Calculations on scandium cobalt zinc germanide (ScCo2ZnGe2) (P-3m1) with LDA yield an average DOS within approximately ±0.2 eV of the Fermi level of 0.578 states/eV per atom.
With LDA, we obtain for intermetallic MgMoAu2 (P4/mmm) (using the MgMoIr2 cell parameters) an average DOS within approximately ±0.2 eV of the Fermi level of 0.403 states/eV per atom and an average band velocity magnitude at EF of 5.906 10⁵ m/s.
With PBEsol, we obtain for calcium scandium carbide (Ca2ScC3) (Immm) (using the Ca2ScO3 cell parameters) an average DOS within approximately ±0.2 eV of the Fermi level of 1.064 states/eV per atom, a polarization-averaged intraband plasma energy of 4.949 eV and a product of resistivity and electron mean free path, averaged over directions of 7.233 10⁻¹⁶ Ω m².
With r2SCAN+SOC, we obtain for zirconium hafnium copper nitride (ZrHf2CuN) (P4/mmm) an average DOS within approximately ±0.2 eV of the Fermi level of 0.417 states/eV per atom.
Calculations on intermetallic HfCoZn (Cmcm) (uniaxial strain ∥ [100]: +1.5%, transverse dimensions constant) with PBEsol yield an average DOS within approximately ±0.2 eV of the Fermi level of 0.542 states/eV per atom, an energy relative to the unstrained structure of 2.493 meV atom⁻¹ and a uniaxial stress (tension positive) of 3.606 GPa.
With HSE06, we obtain for tantalum zirconium tungsten carbide (Ta3ZrW2C3) (P3m1) an average DOS within approximately ±0.2 eV of the Fermi level of 0.396 states/eV per atom.
With r2SCAN+SOC, we obtain for Ta2Nb2CN (Imm2) an average DOS within approximately ±0.2 eV of the Fermi level of 0.718 states/eV per atom.
Calculations on intermetallic ScIrSn (F-43m) with r2SCAN yield an average DOS within approximately ±0.2 eV of the Fermi level of 1.067 states/eV per atom, an average band velocity magnitude at EF of 3.523 10⁵ m/s, an arithmetic mean of the Voigt and Reuss shear moduli of 39.83 GPa, an E_VRH of 108.2 GPa, a second-order elastic constant C11 of 192.2 GPa and a second-order elastic constant C12 of 94.60 GPa.
With HISS+SOC, we obtain for AlBNAs (Pmm2) (using the AlBNP cell parameters) an average DOS within approximately ±0.2 eV of the Fermi level of 0.132 states/eV per atom.
Calculations on intermetallic MgIr2Sn2 (P-3m1) with PBEsol yield an average DOS within approximately ±0.2 eV of the Fermi level of 0.403 states/eV per atom, an arithmetic mean of the Voigt and Reuss shear moduli of 58.41 GPa, an E_VRH of 153.8 GPa, a second-order elastic constant C11 of 199.4 GPa, a second-order elastic constant C12 of 99.30 GPa and a second-order elastic constant C13 of 94.66 GPa.
With PBEsol, we obtain for B19 AuTi (Pmma) (+0.5% equibiaxial strain in (001)) (remark: doubtful: the average over energy may be far from the value at the Fermi level itself, and can even change the other way) an average DOS within approximately ±0.2 eV of the Fermi level of 0.985 states/eV per atom.
With HSE06, we obtain for PtTe2 (P-3m1) (-2.4% biaxial strain in the (0001) plane) an average DOS within approximately ±0.2 eV of the Fermi level of 0.266 states/eV per atom, an average band velocity magnitude at EF of 4.285 10⁵ m/s, an energy relative to the unstrained structure of 13.89 meV atom⁻¹ and an average of the two in-plane principal stresses (tension taken as positive) of -2.808 GPa.